Calculations on AlMe3 adsorbed on zinc-blende ZnS(110), with one H2S for each top Zn, a third of them split into SH and H (coverage 0.82 per nm², intact) with r2SCAN+rVV10 yield a Bader charge on the adsorbate (net, positive for electron loss) of 0.00 e and an E$_{vac}$(after adsorption) − E$_{vac}$(before adsorption) of 0.44 eV.
With PBEsol + defect scattering theory, we obtain for Ni on Rh's site in Rh (Fm-3m) (remark: it's magnetic in only some functionals) a residual resistivity increase per at.% of defects, dilute limit of 1.07 μΩ cm per at.%.